Q: What does PBEsol + harmonic transition-state theory on rescaled r²SCAN geometries and vibrations give for migration of the N interstitial in molybdenum phosphide (space group No. 187) (parallel to the (001) plane, where diffusion is fastest, p(N2) = 1 bar, dilute limit, compound formation neglected) (remark: not checked against measurements)?
A: The log₁₀ of the permeability Φ (atoms m⁻¹ s⁻¹) at 100 °C is -43.6, the log₁₀ of the permeability Φ (atoms m⁻¹ s⁻¹) at 400 °C is -16.1 and the log₁₀ of the permeability Φ (atoms m⁻¹ s⁻¹) at 800 °C is -3.3.

Task: estimate the RPBE + harmonic transition-state theory on rescaled r²SCAN geometries and vibrations result for migration of the Cl interstitial in AlTi2C (space group No. 194) (parallel to the (001) plane, where diffusion is fastest, p(Cl2) = 1 bar, dilute limit, compound formation neglected) (remark: not checked against measurements; one saddle of the network is mostly a move of host atoms, with an assumed prefactor; a lower path may have been missed).
Answer: log₁₀ of the permeability Φ (atoms m⁻¹ s⁻¹) at 100 °C -12.3, log₁₀ of the permeability Φ (atoms m⁻¹ s⁻¹) at 400 °C 1.2 and log₁₀ of the permeability Φ (atoms m⁻¹ s⁻¹) at 800 °C 7.6

Q: What does RPBE + harmonic transition-state theory on rescaled r²SCAN geometries and vibrations give for migration of the He interstitial in rhodium silicide (space group No. 62) (kick-out of Si by He, fastest direction [010], p(He) = 1 bar, dilute limit, no compound formation) (remark: not checked against measurements)?
A: The log₁₀ of the permeability Φ (atoms m⁻¹ s⁻¹) at 100 °C is -46.6, the log₁₀ of the permeability Φ (atoms m⁻¹ s⁻¹) at 400 °C is -18.7 and the log₁₀ of the permeability Φ (atoms m⁻¹ s⁻¹) at 800 °C is -5.7.

Task: estimate the RPBE + harmonic transition-state theory on rescaled r²SCAN geometries and vibrations result for migration of the Cl interstitial in titanium disilicide (space group No. 63) (migration through the Si site with Cl kicking out its occupant, in the [001] direction of maximum diffusivity, 1 bar Cl2 atmosphere, extrapolated from infinite dilution without compound formation) (remark: not checked against measurements; one hop wasn't confirmed by a DFT saddle, so a barrier may be higher; reaching this path from the most stable site may cost more).
Answer: log₁₀ of the permeability Φ (atoms m⁻¹ s⁻¹) at 100 °C -73.8, log₁₀ of the permeability Φ (atoms m⁻¹ s⁻¹) at 400 °C -33.0 and log₁₀ of the permeability Φ (atoms m⁻¹ s⁻¹) at 800 °C -14.0

Q: What does RPBE + harmonic transition-state theory on rescaled r²SCAN geometries and vibrations give for O migration by the interstitial mechanism in Ti2AlN (space group P63/mmc) (in the fastest direction, within the (001) plane, under 1 bar each of H2O and H2, as if the solution stayed dilute and no compound formed) (remark: not checked against measurements; one saddle of the network is mostly a move of host atoms, with an assumed prefactor; beyond the dilute limit, so only a formal value)?
A: The log₁₀ of the permeability Φ (atoms m⁻¹ s⁻¹) at 100 °C is 11.5, the log₁₀ of the permeability Φ (atoms m⁻¹ s⁻¹) at 400 °C is 15.4 and the log₁₀ of the permeability Φ (atoms m⁻¹ s⁻¹) at 800 °C is 17.5.

Task: estimate the PBEsol + harmonic transition-state theory on rescaled r²SCAN geometries and vibrations result for migration of the Ar interstitial in platinum dialuminide (space group No. 225) (Ar on the Pt sublattice in equilibrium, displaced Pt ejected, ambient 1 bar of Ar, dilute-limit, compound formation neglected) (remark: not checked against measurements; the lowest interstitial has a host atom off its site, which may take a high barrier to reach; in the undisturbed crystal it would dissolve less, bind to vacancies much more strongly and perhaps move faster; the saddle has a very soft mode, so its vibrations are rough; one saddle of the network is mostly a move of host atoms, with an assumed prefactor; reaching this path from the most stable site may cost more).
Answer: log₁₀ of the permeability Φ (atoms m⁻¹ s⁻¹) at 100 °C -67.0, log₁₀ of the permeability Φ (atoms m⁻¹ s⁻¹) at 400 °C -29.9 and log₁₀ of the permeability Φ (atoms m⁻¹ s⁻¹) at 800 °C -12.6

Task: estimate the r²SCAN+rVV10 + harmonic transition-state theory on rescaled r²SCAN geometries and vibrations result for migration of the C interstitial in Ta4N3 (space group No. 139) (kick-out of N by C, fastest direction within the (001) plane, 1 bar each of CH4 and H2, dilute limit, no compound formation) (remark: not checked against measurements; a lower path may have been missed; beyond the dilute limit, so only a formal value).
Answer: log₁₀ of the permeability Φ (atoms m⁻¹ s⁻¹) at 100 °C -35.6, log₁₀ of the permeability Φ (atoms m⁻¹ s⁻¹) at 400 °C -7.2 and log₁₀ of the permeability Φ (atoms m⁻¹ s⁻¹) at 800 °C 6.2

Q: What does PBEsol + harmonic transition-state theory on rescaled r²SCAN geometries and vibrations give for migration of the I interstitial in tantalum carbide (space group No. 225) (lowest-energy state has I occupying a C site with that C displaced, partial pressures of HI and H2 both 1 bar, assuming dilute solution and no compound) (remark: not checked against measurements; the small cell strains the interstitial, raising its energy; the small cell strains the saddle, raising its energy; a lower path may have been missed)?
A: The log₁₀ of the permeability Φ (atoms m⁻¹ s⁻¹) at 100 °C is -242.4, the log₁₀ of the permeability Φ (atoms m⁻¹ s⁻¹) at 400 °C is -126.9 and the log₁₀ of the permeability Φ (atoms m⁻¹ s⁻¹) at 800 °C is -73.2.

Task: estimate the RPBE + harmonic transition-state theory on rescaled r²SCAN geometries and vibrations result for migration of the I interstitial in tungsten (space group No. 223) (exposed to HI and H2 at 1 bar each, extrapolated from infinite dilution, ignoring compound formation) (remark: not checked against measurements; the small cell strains the interstitial, raising its energy; the small cell strains the saddle, raising its energy).
Answer: log₁₀ of the permeability Φ (atoms m⁻¹ s⁻¹) at 100 °C -152.7, log₁₀ of the permeability Φ (atoms m⁻¹ s⁻¹) at 400 °C -77.4 and log₁₀ of the permeability Φ (atoms m⁻¹ s⁻¹) at 800 °C -42.3

Q: What does r²SCAN + harmonic transition-state theory give for I migration by the interstitial mechanism in IrAl (space group Pm-3m) (under 1 bar each of HI and H2, as if the solution stayed dilute and no compound formed) (remark: not checked against measurements; the real crystal is probably full of vacancies, unlike this ideal one; the small cell strains the interstitial, raising its energy; the small cell strains the saddle, raising its energy)?
A: The log₁₀ of the permeability Φ (atoms m⁻¹ s⁻¹) at 100 °C is -195.8, the log₁₀ of the permeability Φ (atoms m⁻¹ s⁻¹) at 400 °C is -101.0 and the log₁₀ of the permeability Φ (atoms m⁻¹ s⁻¹) at 800 °C is -56.9.

Q: What does PBEsol + harmonic transition-state theory on rescaled r²SCAN geometries and vibrations give for migration of the I interstitial in tantalum nitride (space group No. 189) (kick-out configuration with I in place of N at the energy minimum, transport along the fastest axis [001], 1 bar I2 atmosphere, hypothetical dilute solution with no compound forming) (remark: not checked against measurements; the small cell strains the interstitial, raising its energy; the small cell strains the saddle, raising its energy; one saddle of the network is mostly a move of host atoms, with an assumed prefactor; a lower path may have been missed)?
A: The log₁₀ of the permeability Φ (atoms m⁻¹ s⁻¹) at 100 °C is -195.7, the log₁₀ of the permeability Φ (atoms m⁻¹ s⁻¹) at 400 °C is -101.1 and the log₁₀ of the permeability Φ (atoms m⁻¹ s⁻¹) at 800 °C is -57.2.

Task: estimate the r²SCAN+rVV10 + harmonic transition-state theory on rescaled r²SCAN geometries and vibrations result for N migration by the interstitial mechanism in TaSi2 (space group P6222) (in the fastest direction, within the (001) plane, under 1 bar of N2, as if the solution stayed dilute and no compound formed) (remark: not checked against measurements; a lower path may have been missed).
Answer: log₁₀ of the permeability Φ (atoms m⁻¹ s⁻¹) at 100 °C -18.2, log₁₀ of the permeability Φ (atoms m⁻¹ s⁻¹) at 400 °C -2.2 and log₁₀ of the permeability Φ (atoms m⁻¹ s⁻¹) at 800 °C 5.3

Task: estimate the RPBE + harmonic transition-state theory on rescaled r²SCAN geometries and vibrations result for migration of the N interstitial in TiRu (space group No. 221) (exposed to NH3 and H2 at 1 bar each, extrapolated from infinite dilution, ignoring compound formation) (remark: not checked against measurements; beyond the dilute limit, so only a formal value).
Answer: log₁₀ of the permeability Φ (atoms m⁻¹ s⁻¹) at 800 °C 12.2

Task: estimate the PBEsol + harmonic transition-state theory on rescaled r²SCAN geometries and vibrations result for migration of the P interstitial in palladium (space group No. 225) (exposed to PH3 and H2 at 1 bar each, extrapolated from infinite dilution, ignoring compound formation) (remark: not checked against measurements; run without spin, though r2SCAN would give the crystal moments; beyond the dilute limit, so only a formal value).
Answer: log₁₀ of the permeability Φ (atoms m⁻¹ s⁻¹) at 100 °C 19.3, log₁₀ of the permeability Φ (atoms m⁻¹ s⁻¹) at 400 °C 21.2 and log₁₀ of the permeability Φ (atoms m⁻¹ s⁻¹) at 800 °C 22.2

Q: What does PBEsol + harmonic transition-state theory on rescaled r²SCAN geometries and vibrations give for migration of the Cl interstitial in palladium silicide (space group No. 189) (kick-out of Pd by Cl, fastest direction, nearly isotropic, 1 bar each of HCl and H2, dilute limit, no compound formation) (remark: not checked against measurements; the whole cell distorts at a saddle, so it may depend much on the cell's size; the small cell strains the saddle, raising its energy; the barrier within one plane is at rougher settings; one hop wasn't confirmed by a DFT saddle, so a barrier may be higher; a lower path may have been missed)?
A: The log₁₀ of the permeability Φ (atoms m⁻¹ s⁻¹) at 100 °C is -59.4, the log₁₀ of the permeability Φ (atoms m⁻¹ s⁻¹) at 400 °C is -25.0 and the log₁₀ of the permeability Φ (atoms m⁻¹ s⁻¹) at 800 °C is -9.0.

Q: What does RPBE + harmonic transition-state theory on rescaled r²SCAN geometries and vibrations give for migration of the F interstitial in AlTa2C (space group No. 194) (parallel to the (001) plane, where diffusion is fastest, p(F2) = 1 bar, dilute limit, compound formation neglected) (remark: not checked against measurements; one saddle of the network is mostly a move of host atoms, with an assumed prefactor; beyond the dilute limit, so only a formal value)?
A: The log₁₀ of the permeability Φ (atoms m⁻¹ s⁻¹) at 100 °C is 22.5, the log₁₀ of the permeability Φ (atoms m⁻¹ s⁻¹) at 400 °C is 20.5 and the log₁₀ of the permeability Φ (atoms m⁻¹ s⁻¹) at 800 °C is 19.7.